Calculated properties

[r²SCAN+rVV10] RbBeAs (P63/mmc): net spin moment = 0.0 μB per atom
[r²SCAN+rVV10] cubic Bi4GaIn3 (P-43m, No. 215): formation enthalpy = 0.1 eV per atom
[DFT-r2SCAN] orthorhombic Cu4Zr3Ge4 (Immm, No. 71): incompressibility = 143 GPa
[DFT-r2SCAN] orthorhombic La4SiO2 (Cmcm, No. 63) (remark: the magnetic order is undecided): maximum atomic magnetic moment μ_max = 0.09 Bohr magnetons, magnetization = 0.06 T, spin polarization ratio at the Fermi energy (absolute value) = 15 %
[DFT-r2SCAN] (011)-oriented orthorhombic AlMnZr surface (Amm2, No. 38): surface energy = 1.9 J/m²
[DFT-HSE06] chalcopyrite-type LiPN2: formation enthalpy = -0.9 eV per atom
[r²SCAN+U] NdCrO3 (Pnma): volumetric mass density = 7.02 g/cm3, energy relative to the most stable decomposition products = -116 meV per atom [measured: density = 7.088 g/cm³ (perovskite, from unit-cell volume)]
[DFT-r2SCAN] tetragonal AlTaFe2 (P4/mmm, No. 123): incompressibility = 163 GPa
[DFT-r2SCAN] orthorhombic Cr2Zr (Cmcm, No. 63): formation enthalpy = 0.1 eV per atom
[DFT-r2SCAN] orthorhombic Au7K2Cs (Cmmm, No. 65): volumetric mass density = 9.58 g/cm3, energy relative to the most stable decomposition products = 18 meV per atom, cohesive energy of the solid = 2.93 eV per atom, density of states at the Fermi energy = 0.16 per eV per atom
[DFT-r2SCAN] tetragonal Sn6Co4Tc (I-42m, No. 121): maximum atomic magnetic moment μ_max = 2.70 Bohr magnetons, magnetization = 0.00 T, spin polarization ratio at the Fermi energy (absolute value) = 0.00 %, min(E_non-FM) − E_FM = -12.1 meV per magnetic atom
[DFT-r2SCAN] (10-12)-oriented hexagonal GaNiZr surface (P-62c, No. 190), NM calculation: surface energy = 2.0 J/m²